Relaxed structures from a DFT study of interstitial Fe in Al7BN8 (Cm)

They can include metastable forms and reference structures, such as a clean host or a free molecule. Learned potentials proposed many of the starting structures, and made any amorphous part.

A periodic cell (Al42B6FeN48, charge -3, atomic moments summing to 2.9 μB), relaxed in r2SCAN with forces of up to 0.34 eV/Å left:
97
Lattice="9.7657 0 0.0055 4.8829 -9.1373 0.0027 -0.0177 0 -10.5579" pbc="T T T"
Al 4.989 -6.119 -10.497
Al 9.738 -6.139 -10.533
N 7.991 -3.059 -10.507
Al 9.86 -3.047 -10.54
N 3.099 -0.102 -10.473
Al 4.968 -0.061 -10.492
Al 9.737 -0.045 -10.499
Al 4.771 -3.119 -10.445
Al 12.173 -4.559 -9.771
N 10.299 -4.605 -9.667
N 5.495 -7.67 -9.636
Al 7.355 -7.717 -9.613
N 10.347 -7.637 -9.615
Al 12.242 -7.624 -9.627
N 5.564 -4.611 -9.628
Al 7.411 -4.576 -9.619
N 5.46 -1.588 -9.595
Al 7.331 -1.59 -9.596
N 10.365 -1.543 -9.587
Al 2.52 -1.684 -9.519
N 3.31 -3.353 -8.548
N 12.922 -7.912 -7.946
N 7.851 -7.755 -7.788
Al 9.75 -7.705 -7.834
Al 4.987 -7.648 -7.837
B 3.109 -4.645 -7.834
Al 5.12 -4.643 -7.796
Al 9.89 -4.592 -7.827
N 7.903 -4.436 -7.77
N 7.898 -1.748 -7.759
Al 4.832 -1.621 -7.83
Al 9.795 -1.528 -7.819
N 2.964 -1.164 -7.652
B 7.296 -9.067 -6.967
N 10.092 -6.169 -6.959
Fe 12.291 -6.198 -7.033
N 5.746 -3.067 -6.954
B 7.339 -3.083 -6.992
N 10.382 -3.028 -6.956
Al 2.437 -2.832 -6.952
N 5.505 -0.076 -6.971
Al 7.346 -0.135 -6.964
N 0.786 -0.01 -6.952
N 5.652 -6.186 -6.902
Al 7.519 -6.115 -6.908
N 7.85 -9.104 -5.307
N 7.867 -3.082 -5.325
Al 4.893 -6.125 -5.206
Al 9.824 -6.134 -5.186
Al 4.986 -3.079 -5.241
Al 9.743 -3.077 -5.243
N 3.107 -3.024 -5.236
N 7.975 -0.052 -5.215
Al 0.089 -0.013 -5.225
Al 4.853 -0.028 -5.249
N 7.958 -6.114 -5.109
N 12.828 -6.172 -4.989
Al 2.484 -4.564 -4.367
N 10.357 -7.686 -4.296
Al 12.238 -7.717 -4.26
N 5.486 -7.647 -4.276
Al 7.344 -7.61 -4.273
N 5.489 -4.591 -4.303
Al 7.349 -4.611 -4.3
N 10.361 -4.573 -4.33
N 10.357 -1.565 -4.332
Al 2.472 -1.532 -4.349
N 5.476 -1.533 -4.319
Al 7.35 -1.543 -4.329
Al 9.813 -4.61 -2.558
N 3.017 -1.643 -2.552
Al 9.8 -1.541 -2.564
Al 4.926 -7.673 -2.523
Al 9.813 -7.655 -2.529
N 7.899 -4.729 -2.457
Al 4.915 -4.576 -2.542
N 3.002 -4.45 -2.539
Al 4.926 -1.578 -2.541
N 7.89 -1.452 -2.493
N 12.778 -7.837 -2.436
N 7.901 -7.534 -2.432
B 2.444 -3.068 -1.786
N 10.53 -3.067 -1.76
N 5.681 -6.125 -1.706
B 7.325 -6.139 -1.665
N 10.414 -6.127 -1.701
Al 12.258 -6.124 -1.724
Al 7.343 -3.083 -1.651
N 0.637 -0.052 -1.673
N 5.675 -0.047 -1.692
B 7.331 -0.047 -1.658
N 5.505 -3.08 -1.648
Al 2.479 -0.068 -1.637
N 2.916 -3.064 -0.346
N 7.874 -6.154 -0.093
N 7.85 -0.062 -0.116
N 12.892 -6.117 -0.001

A periodic cell (Al42B6FeN48, charge -1, atomic moments summing to 1 μB), relaxed in r2SCAN with forces of up to 0.65 eV/Å left:
97
Lattice="9.7657 0 0.0055 4.8829 -9.1373 0.0027 -0.0177 0 -10.5579" pbc="T T T"
Al 4.999 -6.103 -10.527
Al 9.761 -6.109 -10.521
N 12.881 -6.095 -10.504
Al 4.857 -3.053 -10.546
N 8.004 -3.045 -10.521
Al 9.865 -3.031 -10.521
N 3.121 -0.01 -10.523
Al 4.992 -0.02 -10.512
Al 9.721 -0.003 -10.527
Al 2.459 -4.524 -9.787
N 5.504 -7.642 -9.654
N 5.543 -4.555 -9.69
Al 7.392 -4.554 -9.665
Al 7.36 -7.656 -9.642
N 10.349 -7.614 -9.61
Al 12.238 -7.622 -9.604
N 10.357 -4.579 -9.616
N 5.466 -1.568 -9.599
Al 7.355 -1.573 -9.607
Al 2.473 -1.481 -9.627
N 10.356 -1.499 -9.604
N 3.307 -4.04 -8.157
N 12.943 -7.967 -7.951
Al 4.985 -7.658 -7.86
Al 5.166 -4.511 -7.89
N 7.831 -7.779 -7.795
Al 9.743 -7.663 -7.843
Al 9.751 -4.568 -7.831
N 7.827 -4.447 -7.798
N 7.909 -1.771 -7.765
Al 4.918 -1.518 -7.824
Al 9.807 -1.54 -7.83
N 3.011 -1.293 -7.774
B 2.816 -5.209 -7.578
B 7.31 -9.128 -7.002
N 5.513 -6.092 -6.976
N 10.051 -6.118 -6.96
B 7.334 -3.067 -6.979
N 10.418 -3.061 -6.982
N 5.726 -3.011 -6.962
Al 2.475 -2.873 -6.954
Al 7.372 -0.175 -6.959
N 0.818 -0.033 -6.977
N 5.528 -0.016 -6.962
Al 7.421 -6.122 -6.933
Fe 12.041 -6.573 -6.818
N 7.869 -3.081 -5.363
N 2.977 -0.013 -5.364
Al 9.758 -3.083 -5.253
Al 4.87 -6.118 -5.21
N 7.92 -6.117 -5.157
Al 9.795 -6.113 -5.178
N 3.113 -3.065 -5.244
Al 4.994 -3.063 -5.231
Al 0.103 -0.022 -5.236
Al 4.863 -0.013 -5.244
N 7.984 -0.043 -5.214
N 12.813 -6.172 -4.941
N 10.347 -7.67 -4.296
N 5.493 -7.644 -4.315
Al 7.35 -7.624 -4.313
Al 2.475 -4.566 -4.306
N 5.487 -4.586 -4.322
Al 7.349 -4.61 -4.317
N 10.355 -4.565 -4.313
Al 2.482 -1.559 -4.349
N 10.369 -1.574 -4.339
N 5.486 -1.518 -4.333
Al 7.366 -1.54 -4.333
Al 12.236 -7.728 -4.213
Al 4.933 -4.563 -2.558
Al 4.944 -1.542 -2.562
Al 9.825 -1.53 -2.562
Al 4.941 -7.655 -2.55
Al 9.817 -7.625 -2.526
N 7.907 -7.502 -2.471
N 7.912 -4.713 -2.476
Al 9.829 -4.59 -2.541
N 3.02 -4.414 -2.465
N 3.03 -1.64 -2.527
N 7.915 -1.436 -2.503
N 12.793 -7.819 -2.413
N 5.692 -6.106 -1.727
B 7.336 -6.11 -1.698
N 10.429 -6.105 -1.685
Al 12.271 -6.115 -1.691
N 5.536 -3.05 -1.701
Al 7.374 -3.061 -1.681
B 2.462 -3.03 -1.718
N 10.574 -3.048 -1.714
N 0.651 -0.028 -1.689
Al 2.488 -0.016 -1.681
N 5.69 -0.026 -1.704
B 7.341 -0.031 -1.66
N 2.973 -2.99 -0.189
N 7.889 -6.109 -0.106
N 7.842 -0.045 -0.118

A periodic cell (Al105B15FeN120, charge +2, atomic moments summing to 3.7 μB), relaxed in r2SCAN:
241
Lattice="9.7746 -9.1373 5.2844 -9.7746 -9.1373 -5.2844 4.8652 -9.1373 -10.5552" pbc="T T T"
Al -4.905 -18.268 -15.829
Al 0.05 -22.836 -13.131
Al 0.05 -19.806 -13.131
N -1.869 -19.696 -13.082
N -1.863 -16.973 -13.078
Al -4.827 -16.754 -13.136
Al 0.048 -16.827 -13.136
N 0.819 -21.321 -12.285
B -2.443 -18.313 -12.293
N 0.653 -18.308 -12.261
Al -2.38 -15.363 -12.276
N 0.855 -15.332 -12.255
N -4.22 -15.23 -12.265
N 2.982 -21.321 -10.666
N -1.917 -18.288 -10.68
N 2.971 -15.251 -10.665
Al -0.019 -18.292 -10.55
Al -4.921 -15.241 -10.553
N -2.018 -12.183 -10.559
N 3.068 -12.183 -10.555
N 3.126 -24.354 -10.522
Al 0.11 -21.321 -10.536
Al 4.876 -21.321 -10.541
N 3.126 -18.288 -10.522
Al 0.107 -15.256 -10.524
N -1.774 -15.229 -10.539
Al 4.869 -15.236 -10.544
Al -0.003 -12.183 -10.539
N 0.573 -13.683 -9.653
N 0.573 -10.683 -9.653
N 5.494 -25.908 -9.626
Al 2.475 -22.865 -9.642
N 5.511 -22.817 -9.604
N 0.604 -19.78 -9.632
Al 2.475 -19.776 -9.642
N 5.511 -19.824 -9.603
N 0.598 -16.791 -9.627
Al 2.481 -16.802 -9.629
N -4.281 -16.726 -9.648
Al -2.403 -16.747 -9.645
N 5.494 -16.733 -9.626
N -4.323 -13.742 -9.601
Al 2.475 -13.687 -9.649
N 5.463 -13.728 -9.636
Al 2.475 -10.68 -9.649
N 5.463 -10.64 -9.636
Al -2.456 -13.835 -9.542
N 8.135 -23.141 -8.033
N 8.135 -19.501 -8.033
Al 4.906 -22.907 -7.855
Al 0.059 -19.809 -7.86
Al 4.905 -19.733 -7.855
Al 0.06 -16.742 -7.851
Al 4.948 -16.75 -7.851
Al 9.823 -16.678 -7.851
Al 4.932 -13.691 -7.855
Al 4.932 -10.677 -7.855
N 3.025 -22.963 -7.791
N 3.025 -19.679 -7.791
N 3.032 -16.884 -7.789
N -1.855 -16.618 -7.804
N 7.912 -16.531 -7.794
N -1.858 -13.837 -7.768
N 7.906 -13.808 -7.797
Al -4.856 -13.706 -7.812
Al 0.062 -13.719 -7.848
N 3.012 -13.581 -7.811
N -6.764 -10.787 -7.795
N 3.012 -10.786 -7.811
Al -4.856 -10.66 -7.812
Al 0.061 -10.648 -7.848
N -1.858 -10.529 -7.768
N 3.032 -7.482 -7.789
Fe 8.265 -21.321 -7.711
N 10.289 -21.321 -7.064
N 0.65 -21.321 -7.004
Al 2.475 -21.321 -6.974
N 0.816 -18.276 -7.015
B 2.435 -18.27 -6.989
N 5.555 -18.274 -6.981
N 10.629 -18.173 -6.97
Al 7.394 -18.141 -6.991
N -4.074 -15.234 -7.005
B -2.442 -15.24 -6.973
N 0.649 -15.229 -6.994
Al 2.49 -15.228 -6.979
N 5.692 -15.218 -7.015
B 7.332 -15.191 -7.009
N 10.427 -15.196 -6.976
B -7.343 -12.183 -6.991
N -4.247 -12.183 -6.986
Al -2.405 -12.183 -6.96
N 0.802 -12.183 -7.02
B 2.435 -12.183 -7.002
N 5.521 -12.184 -6.995
Al 7.361 -12.184 -6.973
N -4.074 -9.132 -7.005
B -2.442 -9.126 -6.973
N 0.649 -9.138 -6.994
Al 2.49 -9.139 -6.979
N 5.691 -9.149 -7.015
N 5.526 -21.32 -6.843
B 6.852 -21.32 -6.388
N 2.96 -18.279 -5.396
N 12.746 -18.253 -5.381
N -1.913 -15.227 -5.39
N 7.858 -15.216 -5.396
N -6.807 -12.183 -5.405
N 2.967 -12.183 -5.411
N -1.913 -9.139 -5.39
N 2.96 -6.087 -5.395
Al 0.124 -18.254 -5.263
Al 4.853 -18.263 -5.269
N 8 -18.275 -5.254
Al -0.011 -15.222 -5.273
N 3.13 -15.226 -5.258
Al 5.005 -15.222 -5.259
Al 9.755 -15.212 -5.266
Al -4.904 -12.184 -5.264
Al 0.123 -12.183 -5.252
Al 4.867 -12.183 -5.281
N 8.012 -12.183 -5.254
N -6.641 -9.155 -5.265
Al -0.011 -9.145 -5.274
N 3.13 -9.14 -5.258
Al 5.005 -9.144 -5.259
Al 0.124 -6.112 -5.263
N 3.013 -21.32 -5.209
Al 9.882 -18.248 -5.24
N -1.754 -12.183 -5.249
Al -4.764 -9.144 -5.249
Al 4.817 -21.321 -5.066
Al -2.39 -16.778 -4.361
N 5.493 -16.778 -4.364
Al 7.372 -16.756 -4.361
N 0.608 -16.717 -4.357
Al 2.484 -16.712 -4.373
N -4.274 -13.678 -4.352
Al -2.392 -13.67 -4.356
N 0.613 -13.728 -4.355
Al 2.493 -13.734 -4.37
N 5.49 -13.678 -4.365
Al 7.369 -13.668 -4.367
N -4.274 -10.689 -4.353
Al -2.392 -10.696 -4.356
N 5.49 -10.688 -4.365
Al 7.369 -10.699 -4.366
Al -7.29 -10.639 -4.368
N 0.613 -10.638 -4.355
Al 2.493 -10.632 -4.37
Al -7.266 -7.669 -4.377
Al 2.484 -7.654 -4.373
N -4.277 -7.591 -4.352
Al -2.39 -7.589 -4.361
N 0.608 -7.649 -4.357
N 0.561 -19.809 -4.349
Al 2.429 -19.804 -4.336
N 5.451 -19.762 -4.317
Al 7.318 -19.669 -4.258
N 10.373 -16.713 -4.342
Al 12.256 -16.701 -4.344
N 10.379 -13.724 -4.347
N 0.561 -4.557 -4.349
Al 2.429 -4.562 -4.336
Al -4.558 -4.755 -2.678
Al 0.082 -16.754 -2.578
Al 9.834 -16.762 -2.566
Al 4.949 -16.747 -2.588
Al 0.086 -13.689 -2.575
Al 4.962 -13.72 -2.592
Al 9.833 -13.695 -2.575
Al 0.085 -10.678 -2.576
Al 4.962 -10.646 -2.592
Al 0.082 -7.612 -2.578
Al 4.948 -7.619 -2.588
Al 0.037 -4.582 -2.568
N -1.834 -16.861 -2.507
N 7.92 -16.885 -2.52
N 3.031 -16.641 -2.541
N 3.045 -13.83 -2.522
N -1.83 -13.573 -2.517
N 7.922 -13.584 -2.526
N -1.83 -10.794 -2.517
N 7.922 -10.782 -2.526
N 3.045 -10.536 -2.522
N 3.031 -7.725 -2.541
N -1.834 -7.506 -2.506
N -1.898 -4.687 -2.538
N 3.011 -4.442 -2.511
N 5.715 -12.183 -1.761
N 0.642 -18.275 -1.712
Al 2.484 -18.274 -1.7
B 2.463 -15.255 -1.741
Al -2.375 -15.204 -1.695
N 0.827 -15.226 -1.732
N 5.549 -15.239 -1.743
Al 7.385 -15.235 -1.714
N 10.591 -15.228 -1.731
B 12.209 -15.234 -1.704
B -2.417 -12.183 -1.72
N 0.683 -12.183 -1.693
Al 2.523 -12.183 -1.703
B 7.35 -12.183 -1.743
Al -2.374 -9.164 -1.695
N 0.827 -9.141 -1.732
B 2.463 -9.112 -1.741
N 5.549 -9.127 -1.743
Al 7.385 -9.131 -1.713
B -2.409 -6.193 -1.683
N 0.642 -6.092 -1.713
Al 2.484 -6.092 -1.7
Al -2.405 -3.045 -1.729
N 0.793 -3.046 -1.735
N 3.001 -15.281 -0.194
N 7.898 -12.183 -0.156
N 3 -9.086 -0.193
Al 4.903 -15.251 -0.033
N 8.035 -15.26 0.007
Al 0.13 -15.234 0.024
Al 5.078 -12.184 -0.003
Al 9.782 -12.183 -0.004
Al 0.13 -9.133 0.024
Al 4.903 -9.116 -0.033
N 8.035 -9.107 0.007
N 3.134 -6.074 0.019
Al 5.01 -6.086 0.035
Al 0.104 -3.047 0.019
N 3.173 -12.183 0.073
Al 2.513 -13.777 0.797
N 5.592 -13.75 0.836
Al 2.512 -10.59 0.797
N 5.592 -10.617 0.836
Al 7.457 -13.739 0.854
Al 7.457 -10.627 0.854
Al 2.509 -7.561 0.907
N 5.497 -7.639 0.933
Al 2.484 -4.59 0.917
Al 5.217 -10.475 2.607
Al 9.812 -10.646 2.717
N 7.877 -10.54 2.747
B 7.366 -9.038 3.6

A periodic cell (Al105B15FeN120, charge +4, atomic moments summing to 1.9 μB), relaxed in r2SCAN with forces of up to 0.15 eV/Å left:
241
Lattice="9.7746 -9.1373 5.2844 -9.7746 -9.1373 -5.2844 4.8652 -9.1373 -10.5552" pbc="T T T"
N -1.895 -20.059 -13.29
Al 0.024 -19.848 -13.162
Al -4.852 -16.662 -13.148
Al 0.084 -16.747 -13.118
Al 0.076 -13.682 -13.138
N -1.85 -16.792 -12.993
N 0.779 -21.352 -12.3
N 0.591 -18.312 -12.3
N -4.242 -15.186 -12.27
N 0.814 -15.218 -12.281
N -3.957 -18.069 -12.185
Al -2.409 -15.097 -12.231
B -2.487 -17.72 -11.973
N 2.947 -21.325 -10.682
N 2.975 -15.226 -10.681
N -1.931 -12.175 -10.679
Al 4.855 -21.324 -10.555
Al 0.007 -18.25 -10.558
N -1.904 -18.159 -10.649
Al -4.913 -15.209 -10.557
Al -0.058 -12.189 -10.56
N 3.129 -24.372 -10.532
Al 0.124 -21.327 -10.535
N 3.105 -18.277 -10.548
N -1.768 -15.188 -10.512
Al 0.104 -15.219 -10.532
Al 4.851 -9.133 -10.544
N 3.227 -12.148 -10.412
Al 2.349 -10.602 -9.77
N 0.572 -19.763 -9.651
Al 2.469 -19.768 -9.651
Al 2.485 -16.793 -9.651
Al 2.447 -13.726 -9.683
N 5.496 -25.942 -9.613
Al 2.475 -22.879 -9.65
N 5.481 -22.823 -9.632
N 5.476 -19.826 -9.635
N 0.61 -16.758 -9.638
N -4.288 -16.697 -9.615
N 5.482 -16.722 -9.631
Al -2.411 -16.63 -9.554
N -4.288 -13.723 -9.647
Al -2.422 -13.704 -9.629
N 0.606 -13.665 -9.625
N 5.487 -13.691 -9.601
N 0.543 -10.68 -9.64
N 5.46 -10.698 -9.556
Fe 4.13 -11.904 -8.546
Al 4.928 -22.829 -7.861
Al 0.056 -19.807 -7.864
Al 4.932 -19.803 -7.862
Al 9.838 -19.821 -7.853
Al 4.94 -16.837 -7.86
Al 9.839 -16.771 -7.858
Al 0.078 -16.738 -7.856
Al -4.821 -13.709 -7.879
Al 0.033 -13.73 -7.854
Al -4.817 -10.677 -7.872
N 3.014 -22.974 -7.804
N 7.934 -22.676 -7.802
N 7.922 -19.938 -7.797
N 3.015 -19.674 -7.809
N 3.037 -16.878 -7.814
N 7.924 -16.687 -7.79
N -1.838 -16.61 -7.763
N 7.899 -13.989 -7.801
Al 5.12 -13.903 -7.789
N -1.859 -13.827 -7.793
N 3.14 -13.536 -7.849
N 2.896 -10.86 -7.819
N -6.733 -10.798 -7.826
Al 0.022 -10.648 -7.85
N -1.868 -10.54 -7.795
Al 6.064 -10.489 -7.78
N 3.035 -7.493 -7.815
B -7.28 -12.228 -7.117
N 5.488 -12.158 -7.077
N 0.64 -21.321 -7.012
Al 2.476 -21.321 -6.994
N 5.699 -21.317 -7.018
B 7.327 -21.3 -7.009
N 10.459 -21.32 -6.951
N 0.815 -18.272 -7.025
B 2.436 -18.298 -6.996
N 5.532 -18.313 -6.986
Al 7.367 -18.316 -6.975
N 10.59 -18.292 -7.004
N 5.737 -15.359 -6.955
B 7.376 -15.358 -6.975
Al 2.513 -15.277 -6.971
N 10.423 -15.267 -6.981
N -4.069 -15.231 -7.016
B -2.439 -15.23 -6.975
N 0.686 -15.212 -7.001
Al 7.475 -12.411 -6.983
N -4.237 -12.197 -7.022
Al -2.405 -12.186 -6.983
N 0.786 -12.199 -6.986
N 0.665 -9.157 -7
N -4.077 -9.144 -7.017
B -2.45 -9.136 -6.992
Al 2.491 -9.071 -6.966
B 2.324 -12.181 -6.854
N -6.806 -12.271 -5.518
N 2.971 -18.274 -5.413
N 12.744 -18.257 -5.397
N 7.864 -15.258 -5.385
N -1.908 -15.23 -5.396
N 2.942 -12.179 -5.408
N -1.931 -9.142 -5.395
N 2.966 -6.103 -5.418
N 3.124 -21.325 -5.275
Al 4.999 -21.317 -5.267
Al 0.121 -18.276 -5.271
Al 4.869 -18.291 -5.274
Al 9.842 -18.253 -5.269
Al -0.009 -15.235 -5.275
N 3.136 -15.224 -5.26
Al 9.761 -15.244 -5.266
Al -4.863 -12.228 -5.317
N -1.788 -12.191 -5.252
Al 4.84 -12.169 -5.278
N 7.99 -12.187 -5.266
N -6.647 -9.14 -5.259
Al -4.746 -9.132 -5.267
Al -0.03 -9.141 -5.274
N 3.127 -9.146 -5.266
Al 0.108 -6.102 -5.274
N 7.989 -18.282 -5.247
Al 5.007 -15.266 -5.213
Al 0.073 -12.192 -5.214
Al 4.98 -9.104 -5.195
Al -7.096 -10.742 -4.548
N 0.613 -19.823 -4.386
Al 2.493 -19.834 -4.392
N 5.484 -19.78 -4.357
Al 7.352 -19.767 -4.357
Al -2.392 -16.796 -4.373
N 0.61 -16.734 -4.359
Al 2.488 -16.731 -4.368
Al 12.242 -16.702 -4.365
N -4.298 -13.707 -4.365
Al -2.403 -13.69 -4.36
N 0.597 -13.738 -4.352
N 5.482 -13.669 -4.392
N 10.364 -13.74 -4.358
N -4.32 -10.708 -4.388
Al -2.421 -10.7 -4.367
N 5.492 -10.681 -4.39
Al 7.373 -10.677 -4.367
N 0.586 -10.637 -4.356
Al -7.267 -7.638 -4.356
N -4.302 -7.588 -4.35
Al -2.407 -7.578 -4.367
N 0.597 -7.644 -4.364
Al 2.474 -7.64 -4.365
N 0.603 -4.553 -4.395
Al 2.482 -4.544 -4.406
N 5.485 -16.801 -4.335
Al 7.363 -16.802 -4.343
N 10.373 -16.742 -4.347
Al 2.467 -13.76 -4.342
Al 7.373 -13.693 -4.348
Al 2.454 -10.614 -4.343
Al 0.076 -16.778 -2.577
Al 9.828 -16.768 -2.575
Al 4.948 -16.747 -2.565
Al -4.78 -13.771 -2.583
Al 0.061 -13.707 -2.568
Al 4.949 -13.717 -2.583
Al 9.832 -13.699 -2.578
Al 0.049 -10.678 -2.57
Al 4.953 -10.654 -2.58
Al 0.06 -7.614 -2.582
Al 4.939 -7.626 -2.558
Al 0.07 -4.611 -2.637
N 3.037 -4.468 -2.571
N -1.843 -16.899 -2.524
N 7.918 -16.89 -2.504
N 3.031 -16.633 -2.521
N 3.034 -13.84 -2.521
N -1.86 -13.595 -2.52
N 7.913 -13.587 -2.521
N -1.874 -10.8 -2.528
N 7.914 -10.778 -2.537
N 3.035 -10.543 -2.532
N 3.027 -7.752 -2.531
N -1.867 -7.489 -2.517
N -1.836 -4.685 -2.504
N 0.852 -3.061 -1.854
N 0.66 -18.304 -1.691
Al 2.502 -18.278 -1.724
Al -2.376 -15.248 -1.702
N 0.82 -15.246 -1.731
B 2.446 -15.24 -1.717
N 5.535 -15.229 -1.717
Al 7.375 -15.233 -1.696
N 10.584 -15.239 -1.74
B 12.205 -15.208 -1.71
B -2.439 -12.202 -1.721
N 0.647 -12.19 -1.717
Al 2.49 -12.188 -1.703
N 5.702 -12.186 -1.748
B 7.327 -12.188 -1.725
Al -2.411 -9.158 -1.716
N 0.814 -9.141 -1.74
B 2.446 -9.145 -1.719
N 5.541 -9.143 -1.721
Al 7.382 -9.141 -1.693
B -2.431 -6.099 -1.727
N 0.653 -6.087 -1.717
Al 2.496 -6.107 -1.727
Al -2.349 -3.04 -1.714
N 2.977 -15.238 -0.108
N 7.861 -12.185 -0.131
N 2.98 -9.153 -0.129
Al 0.318 -3.079 -0.143
Al 0.141 -15.233 0.025
Al 4.878 -15.22 0.002
N 8.009 -15.231 0.031
N 3.139 -12.188 0.014
Al 5.013 -12.187 0.016
Al 9.758 -12.184 -0.015
Al 4.882 -9.158 0
Al 0.124 -9.147 0.015
N 8.022 -9.147 0.028
Al -0.005 -6.113 -0.011
N 3.129 -6.128 0.003
Al 5.015 -6.123 0.016
Al 2.497 -13.666 0.909
N 5.505 -13.729 0.927
Al 7.38 -13.731 0.905
Al 2.494 -10.705 0.908
N 5.505 -10.648 0.928
Al 7.381 -10.638 0.905
N 5.501 -7.659 0.92
Al 2.505 -7.618 0.911
Al 2.56 -4.647 0.897
Al 9.852 -10.637 2.655
N 7.943 -10.544 2.773
B 7.344 -9.127 3.535
